Calculations on a Ga atom (bonded to 4 O; 3.29 Å from the defect) at interstitial H (charge -1; as H on metal; nearest metals Ga at 1.6 Å, Ga at 2.3 Å, Ga at 2.4 Å, Ga at 2.8 Å and Ga at 3.0 Å) in amorphous indium gallium oxide with an atomic In:Ga ratio of 1:5 with r2SCAN (remark: not checked against measurements; a learned potential made the glass; usually not the lowest form at this charge; without the cell's charged background, about 0.2 eV higher per unit of positive charge; with the core hole its sign may differ) yield an initial-state chemical shift of the Ga 1s binding energy from its mean in the defect-free film of 0.16 eV and a Ga 1s BE shift (initial state only, same atom, defective minus pristine) of 0.06 eV.

Calculations on the band of the antisymmetric deformation of CH3 bonded to Si (mixed with the antisymmetric deformation of CH3 bonded to N; 7 modes per cell) at the reacting site after the step SiMe3(NMe2) → SiMe3* + NMe2* on pristine m-ZrO<sub>2</sub>(-111) surface (1.3 nm² surface cell) with r2SCAN+rVV10 (remark: not checked against measurements; the product may have lower forms) yield a surface-normal component of the infrared intensity per cell of 6.4 km/mol.

With r2SCAN, we obtain for an O atom (bonded to 3 In; 2.96 Å from the defect) at an O vacancy holding one H (charge +1; as H on metal; the missing O was bonded to 3 In; nearest metals In at 1.7 Å, In at 2.0 Å, In at 3.3 Å, Zn at 3.5 Å and In at 3.6 Å) in amorphous indium zinc oxide with an atomic In:Zn ratio of 2:1 (remark: such values missed their lab check; a learned potential made the glass; includes a lasting rearrangement of the glass) an electric quadrupole coupling constant C_Q of the O-17 nucleus of 4.45 MHz and an EFG asymmetry parameter η of 0.24.

With harmonic transition-state theory on r2SCAN+rVV10//rev-vdW-DF2, we obtain for the reaction ZrI3* → ZrI2* + I* on Al-terminated D023-ZrAl3(110) (remark: the same calculation in rev-vdW-DF2 missed its lab check on barriers) a log10 k<sub>fwd</sub> (s⁻¹) at 200 °C of 9.7, a log10 k<sub>fwd</sub> (s⁻¹) at 300 °C of 10.2, a log10 k<sub>fwd</sub> (s⁻¹) at 400 °C of 10.5 and a common logarithm of the rate constant of the back reaction in s⁻¹ per site, at 300 °C and unit coverages of 7.2.

With r2SCAN-D4//ωB97X-D3(BJ), we obtain for an intermediate of the gas-phase ligand exchange Cu(dmap)2 + SiH2Cl2 → CuH(dmap) + SiHCl2OCH(CH2N(CH3)2)(CH3) (doublet, with both the old and the new bonds; dmap: 1-dimethylamino-2-propoxide) (remark: not checked against measurements) an enthalpy change from the free reactants at 298 K of -49.0 kJ mol⁻¹.

With LDA, we obtain for SnS-type Pb<sub>2</sub>SeTe monolayer, PbSe side up and PbTe side down (polar initial guess, then relaxed) (remark: not checked against measurements; it has no polar well) a VB edge position relative to E<sub>vac</sub> on the upper side of -4.456 eV and a conduction band edge with respect to the vacuum level above the slab of -3.629 eV.

Calculations on a single zinc atom on the (100) face of copper with PBEsol (remark: the same calculation in r2SCAN+rVV10 missed its lab check on metal adatoms) yield an adsorption energy relative to the free atom (negative = bound) of -1.629 eV.

With HSE06 on r2SCAN geometries, we obtain for an O atom (bonded to 2 In and 2 Ga; 3.08 Å from the defect) at an O vacancy (charge 0; the missing O was bonded to 1 In, 2 Ga and 1 Zn; nearest metals Ga at 1.6 Å, Ga at 1.6 Å, In at 2.2 Å, Zn at 2.4 Å and In at 3.7 Å) in amorphous In-Ga-Zn oxide (In:Ga:Zn = 2:1:1) (remark: such values missed their lab check; a learned potential made the glass) an electric quadrupole coupling constant C_Q of the O-17 nucleus of -3.12 MHz.

With rev-vdW-DF2, we obtain for the reaction SiI2N(CH3)2* → N(CH3)2* + SiI2* on Si-terminated ZrSi2(021) (axes c < a < b) (remark: this method missed its lab check; the barrier may be too low, as DFT didn't follow the whole path) an activation energy from the adsorbed reactant of 0.38 eV.

Calculations on an O atom (neighbours Ga at 1.80 Å (which has 4 O), Zn at 1.91 Å (4 O), Zn at 1.95 Å (5 O)) in amorphous gallium zinc oxide with an atomic Ga:Zn ratio of 1:1 (defect-free, melt-quenched sample 6, broadened by 1 eV, energy scale aligned to the experimental peak of ZnO) with LAK with a full core hole on r2SCAN geometries (remark: such values missed their lab check; a learned potential made the glass) yield an O K-edge absorption onset at a cross section of 0.25 Mb of 532.01 eV, an intensity-weighted mean energy of the O K-edge absorption (528–548 eV) of 538.65 eV, an oxygen K-edge absorption peak energy (1st of 3 peaks) of 535.0 eV, an O K-edge XAS peak position (peak 2 of 3) of 541.0 eV and an O K-edge photoabsorption peak location (no. 3 of 3) of 545.9 eV.

Calculations on the removal of one surface atom as GeF(g) on mixed H/F-terminated Ge(100)-(2×1), made from the one-H-per-dimer-atom surface by replacing 1.6 H per nm² with F (1.28 nm² supercell) with HSE06//r2SCAN+rVV10 (remark: not checked against measurements; an upper bound) yield a ΔE<sub>removal</sub> at the most favorable site found, with any ligands drawn from the surface of 4.83 eV.

With r2SCAN, we obtain for a Zn atom (bonded to 4 O; 3.89 Å from the defect) at an O vacancy (charge +2; the missing O was bonded to 2 In and 2 Zn; nearest metals Zn at 2.1 Å, Zn at 2.2 Å, In at 2.3 Å, In at 2.8 Å and In at 3.3 Å) in amorphous In-Zn oxide (In:Zn = 1:1) (remark: not checked against measurements; a learned potential made the glass; without the cell's charged background, about 0.2 eV higher per unit of positive charge; with the core hole its sign may differ) an initial-state chemical shift of the Zn 1s binding energy from its mean in the defect-free film of 0.23 eV and a Zn 1s BE shift (initial state only, same atom, defective minus pristine) of 0.11 eV.

Calculations on interstitial Ar at the 90° Shockley partial in Si (space group Fd-3m) (Burgers vector 1/6⟨112⟩, line along ⟨110⟩, glide plane (111), core structure: glide set, with the double-period reconstruction, one defect per 15.4 Å of line) with dielectric-dependent r2SCAN hybrid on r2SCAN geometries (remark: the same calculation in r2SCAN missed its lab check) yield a dislocation binding energy of the defect with charge 0, positive if attractive of 3.12 eV.

Calculations on K on Ga's site in luzonite Ga3AlAs4 (space group P-43m) (an ordered alloy) with HSE06 yield a d<sub>min</sub>(K–As), q = -2 of 2.90 Å and an off-center displacement of K (charge state -2) of 0.84 Å.

Calculations on the complex formed by the Na interstitial and a Ga-on-Si substitution (Na<sub>i</sub>–Ga<sub>Si</sub>) in alpha-quartz SiO<sub>2</sub> (most favourable atomic arrangement for each defect charge) with HSE06 (remark: the supercell may bias an open shell's anisotropy; not checked against measurements) yield a CTL (+1/0) referenced to the valence band edge, cell volume changed hydrostatically by -1.5% of 0.502 eV, a CTL (+1/0) referenced to the valence band edge, cell volume changed hydrostatically by +1.5% of 0.464 eV, a thermodynamic transition level ε(+1/0) relative to the valence band maximum under -2% biaxial strain in the (001) plane of 0.568 eV, a CTL (+1/0) from the valence band edge at -1% strain, [100] uniaxial loading, most favourable orientation of 0.529 eV and a CTL (+1/0) from the valence band edge at +1% strain, [100] uniaxial loading, most favourable orientation of 0.452 eV.

With rev-vdW-DF2, we obtain for RuF5 adsorbed on Al-terminated RuAl(100) precovered with 14.9 H per nm² (1.07 nm² cell) (remark: the layer rearranges into a higher form than its reference, and a lower one may exist) a minimum bond length from adsorbed-species ruthenium to surface aluminum of 2.66 Å, a nearest-neighbor distance from adsorbate Ru to surface Ru of 3.12 Å, a minimum bond length from adsorbed-species fluorine to surface aluminum of 1.76 Å and a length of the longest Ru-F bond within the adsorbed species of 2.11 Å.

Calculations on interstitial Au diffusion in trigonal V<sub>2</sub>N (space group P-31m) with r2SCAN yield a Bader charge of Au in the lowest-energy configuration of -1.51 e, a magnetic moment of the gold atom in the minimum-energy configuration of 0 μB, a defect relaxation volume in the ground state of 22.4 Å³ and a shortest Au-V distance in the lowest-energy state of 2.32 Å.

With HSE06, we obtain for an N vacancy with added H and F near the interface of Si3N4 on the polar faces of GaN (1.2 Å deep in a-Si<sub>3</sub>N<sub>4</sub> on Ga-face GaN (0001), interface 1) (remark: one site in one model) a spin-only total magnetic moment of the supercell, charge state -1 of 0.00 μB.

With ωB97M-V/SMD//B3LYP-D4, we obtain for the fourth transition state (TS4) of OH⁻ attack on the Si-O bond of the SiO<sub>2</sub> model cluster SiF<sub>3</sub>-OSi(OH)<sub>3</sub> in water (6 further explicit waters, etchant at 1 mol/L, associative path; at this point: 2 H transfers) a WBI of the Si–O bond to the leaving group of 0.55, an IAO atomic charge at the Si centre of 1.91 e and a partial charge on the leaving oxygen from intrinsic atomic orbital analysis of -1.04 e.

Calculations on the aqueous-phase oxidation of the silicon–germanium bond in SiH(GeH<sub>3</sub>)(OH)-GeH<sub>3</sub> (a model cluster for SiGe) using H<sub>2</sub>O<sub>2</sub> as the oxidant along with HCl (3 additional explicit water molecules, 1 M preassociated etchant, stepwise oxidation) with B3LYP-D4/C-PCM (remark: this method missed its lab check; ωB97M-V's barriers for Ge and SiGe are far above those from measured etch rates) yield a ΔG(lower → upper point) at T = 25 °C using the barrier-determining pair from ωB97M-V of 77.6 kJ mol⁻¹.

Calculations on a wurtzite ZnO(0001) film sandwiched between Ti-terminated TiN(111) electrodes under short-circuit conditions (film with 8 cation planes, rocksalt TiN coherently strained to it, no domain walls) with r2SCAN+rVV10 (remark: not checked against measurements; an interface reacted; sensitive to the k-mesh; carriers spilled into the film in r2SCAN+rVV10, so barriers and fields reflect a pinned band edge, not the interface) yield an out-of-plane internal field E<sub>int</sub> in the film (positive if parallel to the polarization) of 2.8 MV/cm.

With r2SCAN+rVV10, we obtain for the reaction O-H* + BCl3 → O-BCl2* + HCl (first ligand exchange) on hydroxylated m-HfO<sub>2</sub>(-111) (2.3 terminal OH nm⁻², 2.3 bridging OH nm⁻²) (cell area 1.31 nm²) (remark: includes a rearrangement of the surface; other bonds change too) a ZPE correction to the pre-reaction adsorption energy of 0.08 eV.

Calculations on the complex formed by a Hf-on-Al substitution and a C-on-N substitution (Hf<sub>Al</sub>–C<sub>N</sub>) in AlN (charge -1, spin 1/2, about Cs symmetry, nucleus: C with 3 Al at 1.90 to 1.91 Å and 1 Hf at 2.05 Å, part of the defect, 2.05 Å from the atom with the most spin) with r2SCAN on HSE06 geometries yield a net spin within the atom's Voronoi cell of 0.020 electrons.

Calculations on an O atom (neighbours Ga at 1.91 Å (which has 5 O), In at 2.06 Å (5 O), In at 2.15 Å (5 O); 3.54 Å from the defect) at an O vacancy (charge 0; the missing O was bonded to 1 In, 2 Ga and 1 Zn; nearest metals Ga at 1.5 Å, Zn at 1.8 Å, In at 2.3 Å, Ga at 2.8 Å and Zn at 3.1 Å) in amorphous indium gallium zinc oxide with an atomic ratio of In:Ga:Zn = 1:4:1 with r2SCAN ΔSCF (remark: not checked against measurements; a learned potential made the glass) yield a ΔBE(O 1s) relative to the O mean in the defect-free film of -1.23 eV.

With PBE0-D3(BJ)/SMD//B3LYP-D4, we obtain for H<sub>3</sub>O⁺-mediated Si–O bond hydrolysis in Si(OSiH<sub>3</sub>)F<sub>2</sub>–OSiH<sub>3</sub> (SiO<sub>2</sub> cluster model) in aqueous solution (no further explicit waters, etchant at 1 mol/L, associative path) (remark: this method missed its lab check; with so few waters the barrier may be far off) an overall free-energy barrier ΔG‡ (25 °C, largest climb from the reactants or any earlier minimum) of 105.1 kJ mol⁻¹ and a common logarithm of the transition-state theory (TST) rate per bond per second in 1 molar etchant at 25 °C of -5.6.

Calculations on a free-standing (011) film of 8 cation layers cut from polar orthorhombic (Pca21) Hf0.5Zr0.5O2 (polar axis c, Hf and Zr in alternate planes, at +1.5% biaxial strain, bare) with HSE06 on r2SCAN+rVV10 geometries (remark: not checked against measurements; it may have no barrier to the lower form; only metastable; the k-mesh can miss a band edge) yield an ionization energy (IE) of the surface toward which the polarization points of 5.25 eV, an ionization potential (IP) of the negative polar face of 7.03 eV, an electron affinity (positive polarization face) of 1.47 eV, an electron affinity (EA) on the face with negative polarisation charge of 3.25 eV and a calculated energy band gap (counting any surface states) of 3.78 eV.

With r2SCAN with semicore states, we obtain for an O atom (bonded to 2 In and 1 Zn at 1.90 to 2.14 Å) in amorphous indium gallium zinc oxide with an atomic ratio of In:Ga:Zn = 10:1:1 (defect-free quenched configuration #5) (remark: such values missed their lab check; a learned potential made the glass) an electric quadrupole coupling constant C_Q of the O-17 nucleus of -5.95 MHz.

Calculations on ZrSSe stacked AbC CaB on a HfSe<sub>2</sub> layer, its S side down and Se side up (S-Zr-Se) (sites labeled bottom to top, uppercase for anions and lowercase for cations, strained to the same lattice parameter) with LDA (remark: not checked against measurements; rough, as the gap is nearly or fully closed) yield a bilayer energy minus that of the AbC AbC stacking sequence of 76.23 meV per unit cell, a vdW gap d<sub>vdW</sub> (atomic plane to atomic plane) of 3.399 Å and an electrostatic potential of the top vacuum region relative to the bottom one of -146.2 mV.

With r2SCAN+rVV10, we obtain for the reaction P=O + H2 → P(H)-OH of one molecule with one P=O bond in phosphosilicate glass with one P to eight Si (modelled as Si32P4O74) (at one 1.45 Å bond picked for a low product, with the attacked P bonded to 4 O, and the double bond's O to 1 P) (remark: the glass is a bond-switching model) a zero-point vibrational energy correction for the pre-reactive complex with respect to the separated molecule and glass of 0.07 eV and a zero-point vibrational energy correction to the reaction energy (isolated molecule and bare glass as reactants) of 0.30 eV.

With r2SCAN+rVV10, we obtain for free-standing wz-ZnO(0001) (bulk space group P6_3mc, thickness of 10 cation layers) ((2×2) surface cell, 1 O²⁻ per 36 Å² transferred from the negative to the positive polar face) (remark: not checked against measurements; unsure, as the film's gap is nearly or fully closed in r2SCAN+rVV10; rough) an energy of an S = 1 state with respect to the S = 0 state of 1.9 eV.

Calculations on an O atom (bonded to 1 Ga and 3 Zn; 3.02 Å from the defect) at an O vacancy holding one H (charge +1; as H on metal; the missing O was bonded to 1 Ga and 2 Zn; nearest metals Ga at 1.7 Å, Zn at 1.9 Å, Zn at 2.1 Å, Ga at 3.2 Å and Zn at 3.2 Å) in amorphous gallium zinc oxide with an atomic Ga:Zn ratio of 1:5 with r2SCAN (remark: such values missed their lab check; a learned potential made the glass) yield an electric quadrupole coupling constant C_Q of the O-17 nucleus of 3.22 MHz and an EFG asymmetry parameter η of 0.79.

With ωB97M-V/SMD//B3LYP-D4, we obtain for the second intermediate in the aqueous cleavage of the Si-N bond of Si(SiH3)2(NH2)-NHSiH3 (a cluster model of silicon-rich nitride) by H3PO4 (3 further explicit waters, etchant at 1 mol/L, associative path; at this point: adduct) a WBI of the Si–N bond to the leaving group of 0.40, an IAO atomic charge at the Si centre of 0.91 e, a partial charge on the leaving nitrogen from intrinsic atomic orbital analysis of -0.94 e and a Wiberg bond order (WBO) of the new silicon–oxygen bond of 0.67.